According to GGA-PBEsol, K2BaSnO4 (space group C2/m) (+3.6% biaxial strain in the (100) plane, other dimensions held) has an average nearest-neighbor distance ⟨dNN⟩ of 2.323 Å, a shortest Sn–neighbor distance in the first coordination shell of 2.064 Å and a longest Sn–neighbour distance in the first coordination sphere of 2.279 Å.
According to GGA-PBE, zinc-blende Si0.5Ge0.5 (+1.5% biaxial strain in the (001) plane, other dimensions held) has an average nearest-neighbor distance ⟨dNN⟩ of 2.455 Å, a shortest Si–neighbor distance in the first coordination shell of 2.455 Å and a longest Si–neighbour distance in the first coordination sphere of 2.455 Å.
At the GGA-PBE level, AgInTe2 (space group P-4m2) (+3.6% shear strain between [001] and [110]) shows an average nearest-neighbor distance ⟨dNN⟩ of 2.805 Å, a shortest In–neighbor distance in the first coordination shell of 2.851 Å and a longest In–neighbour distance in the first coordination sphere of 2.868 Å.
At the GGA-PBEsol level, a freestanding sheet of HfSeTe (+1.5% biaxial strain in its plane) shows an average nearest-neighbor distance ⟨dNN⟩ of 2.733 Å, a thickness between the outermost atoms of 3.296 Å, a shortest Se–neighbor distance in the first coordination shell of 2.658 Å and a longest Se–neighbour distance in the first coordination sphere of 2.658 Å.
According to GGA-PBE, wurtzite InSb (space group P63mc) (+3.6% uniaxial strain along [11-20], other dimensions held) has an average nearest-neighbor distance ⟨dNN⟩ of 2.894 Å, a shortest In–neighbor distance in the first coordination shell of 2.894 Å and a longest In–neighbour distance in the first coordination sphere of 2.919 Å.
At the PBE+D3(BJ) level, SnCdO2 (space group Cm) (on the lattice of SnZnO2) shows an average nearest-neighbor distance ⟨dNN⟩ of 2.080 Å and a mean bond length between the Cd site and its 4 nearest neighbours of 2.213 Å.
According to GGA-PBE, ZnGa2Te4 (space group I-4) (on the lattice of CdGa2Te4) has an average nearest-neighbor distance ⟨dNN⟩ of 2.701 Å and a mean bond length between the Zn site and its 4 nearest neighbours of 2.737 Å.
According to GGA-PBEsol, InScAl2N4 (space group P-42m) (on the lattice of InGaAl2N4) has an average nearest-neighbor distance ⟨dNN⟩ of 1.932 Å and a mean bond length between the Sc site and its 4 nearest neighbours of 2.037 Å.
At the GGA-PBEsol level, Nb4VC2N3 (space group Cm) (-3% biaxial strain in the (001) plane, other dimensions held) shows an average nearest-neighbor distance ⟨dNN⟩ of 2.083 Å, a shortest V–neighbor distance in the first coordination shell of 2.006 Å and a longest V–neighbour distance in the first coordination sphere of 2.252 Å.
According to GGA-PBE, CoNiSi2 (space group Pmm2) (+3% shear strain between [001] and [010]) has an average nearest-neighbor distance ⟨dNN⟩ of 2.349 Å, a shortest Ni–neighbor distance in the first coordination shell of 2.352 Å and a longest Ni–neighbour distance in the first coordination sphere of 2.382 Å.
According to r²SCAN, SnSi11 (space group C222) (+1.6% biaxial strain in the (001) plane, other dimensions held) has an average nearest-neighbor distance ⟨dNN⟩ of 2.517 Å, a shortest Sn–neighbor distance in the first coordination shell of 2.760 Å and a longest Sn–neighbour distance in the first coordination sphere of 2.847 Å.
According to GGA-PBE, TiVCo2Si2 (space group Pmc21) (+2.4% uniaxial strain along [001], other dimensions held) has an average nearest-neighbor distance ⟨dNN⟩ of 2.371 Å, a shortest Co–neighbor distance in the first coordination shell of 2.252 Å and a longest Co–neighbour distance in the first coordination sphere of 2.870 Å.
At the GGA-PBEsol level, MgHfTiO5 (space group Amm2) (-3.6% uniaxial strain along [001], other dimensions held) shows an average nearest-neighbor distance ⟨dNN⟩ of 1.927 Å, a shortest Hf–neighbor distance in the first coordination shell of 1.939 Å and a longest Hf–neighbour distance in the first coordination sphere of 2.189 Å.
At the GGA-PBEsol level, anatase HfO2 (space group I41/amd) (+1% biaxial strain in the (001) plane, other dimensions held) shows an average nearest-neighbor distance ⟨dNN⟩ of 2.067 Å, a shortest Hf–neighbor distance in the first coordination shell of 2.067 Å and a longest Hf–neighbour distance in the first coordination sphere of 2.120 Å.
According to rev-vdW-DF2, MnCl2 (space group C2/m) (+4.5% shear strain between [010] and [100]) has an average nearest-neighbor distance ⟨dNN⟩ of 2.497 Å, a shortest Cl–neighbor distance in the first coordination shell of 2.497 Å and a longest Cl–neighbour distance in the first coordination sphere of 2.548 Å.
At the GGA-PBE level, ZrSi2N4 (space group Pm) (-3.6% uniaxial strain along [010], other dimensions held) shows an average nearest-neighbor distance ⟨dNN⟩ of 1.790 Å, a shortest Zr–neighbor distance in the first coordination shell of 1.944 Å and a longest Zr–neighbour distance in the first coordination sphere of 2.117 Å.
At the r²SCAN level, Zn2GaIn3O8 (space group R-3m) (+2.4% biaxial strain in the (0001) plane, other dimensions held) shows an average nearest-neighbor distance ⟨dNN⟩ of 2.069 Å, a shortest Zn–neighbor distance in the first coordination shell of 1.982 Å and a longest Zn–neighbour distance in the first coordination sphere of 2.102 Å.
According to GGA-PBEsol, β-SiC (+2.4% uniaxial strain along [001], other dimensions held) has an average nearest-neighbor distance ⟨dNN⟩ of 1.903 Å, a shortest Si–neighbor distance in the first coordination shell of 1.903 Å and a longest Si–neighbour distance in the first coordination sphere of 1.903 Å.
At the DFT-LDA level, a freestanding sheet of Ba2SnGeS4 shows an average nearest-neighbor distance ⟨dNN⟩ of 2.692 Å, a thickness between the outermost atoms of 8.740 Å, a lattice parameter a of 4.116 Å, a unit cell dimension b of 4.495 Å and a mean bond length between the Ba site and its 5 nearest neighbours of 3.048 Å.
According to GGA-PBE, Ba2CaTi3O9 (space group Amm2) (+1.5% biaxial strain in the (001) plane, other dimensions held) has an average nearest-neighbor distance ⟨dNN⟩ of 2.041 Å, a shortest O–neighbor distance in the first coordination shell of 1.829 Å and a longest O–neighbour distance in the first coordination sphere of 2.021 Å.
According to GGA-PBE, a freestanding sheet of LiCuBr2 (+1% uniaxial strain in its plane, at right angles to a shortest lattice vector) has an average nearest-neighbor distance ⟨dNN⟩ of 2.522 Å, a thickness between the outermost atoms of 2.775 Å, a shortest Cu–neighbor distance in the first coordination shell of 2.522 Å, a longest Cu–neighbour distance in the first coordination sphere of 2.526 Å and an in-plane lateral strain of -0.039 %.
According to GGA-PBE, a freestanding sheet of Cd2ZnCl6 has an average nearest-neighbor distance ⟨dNN⟩ of 2.562 Å, a thickness between the outermost atoms of 2.956 Å, a lattice parameter a of 3.789 Å, a unit cell dimension b of 19.74 Å and a mean bond length between the Cd site and its 6 nearest neighbours of 2.657 Å.
At the GGA-PBE level, TaVSe5 (space group Pm) (on the lattice of TaNbSe5) shows an average nearest-neighbor distance ⟨dNN⟩ of 2.494 Å and a mean bond length between the V site and its 6 nearest neighbours of 2.569 Å.
According to GGA-PBE, LaSbAl2O6 (space group R3) (on the lattice of LaSbRu2O6) has an average nearest-neighbor distance ⟨dNN⟩ of 2.050 Å and a mean bond length between the Al site and its 6 nearest neighbours of 2.009 Å.
According to GGA-PBEsol, RbNbO3 (space group Amm2) (on the lattice of KNbO3) has an average nearest-neighbor distance ⟨dNN⟩ of 2.084 Å and a mean bond length between the Rb site and its 12 nearest neighbours of 2.831 Å.
According to GGA-PBEsol, InAl4P2As3 (space group R3m) (+2% uniaxial strain along [0001], other dimensions held) has an average nearest-neighbor distance ⟨dNN⟩ of 2.454 Å, a shortest P–neighbor distance in the first coordination shell of 2.400 Å and a longest P–neighbour distance in the first coordination sphere of 2.574 Å.
At the GGA-PBEsol level, a sheet of TiSeTe shows an average nearest-neighbor distance ⟨dNN⟩ of 2.614 Å, a thickness between the outermost atoms of 3.391 Å, a lattice parameter a of 3.537 Å and a mean bond length between the Ti site and its 6 nearest neighbours of 2.660 Å.
At the GGA-PBEsol level, HfZr2VN2 (space group Amm2) (on the lattice of HfZr2TiN2) shows an average nearest-neighbor distance ⟨dNN⟩ of 2.156 Å and a mean bond length between the V site and its 3 nearest neighbours of 2.072 Å.
According to GGA-PBEsol, MnPd2Ni (space group Pmm2) (+5.4% shear strain between [100] and [010]) has an average nearest-neighbor distance ⟨dNN⟩ of 2.549 Å and a longest Mn–neighbour distance in the first coordination sphere of 2.866 Å.
According to r²SCAN, InBP2 (space group P-4m2) (+4.5% biaxial strain in the (001) plane, other dimensions held) has an average nearest-neighbor distance ⟨dNN⟩ of 2.292 Å, a shortest In–neighbor distance in the first coordination shell of 2.511 Å and a longest In–neighbour distance in the first coordination sphere of 2.538 Å.
At the GGA-PBEsol level, SrCaRu2O6 (space group Imm2) (+2% uniaxial strain along [100], other dimensions held) shows an average nearest-neighbor distance ⟨dNN⟩ of 2.062 Å, a shortest O–neighbor distance in the first coordination shell of 1.965 Å and a longest O–neighbour distance in the first coordination sphere of 1.999 Å.
At the GGA-PBEsol level, NaInI2O6 (space group Pc) (+1.5% biaxial strain in the (001) plane, other dimensions held) shows an average nearest-neighbor distance ⟨dNN⟩ of 1.925 Å, a shortest In–neighbor distance in the first coordination shell of 1.941 Å and a longest In–neighbour distance in the first coordination sphere of 2.207 Å.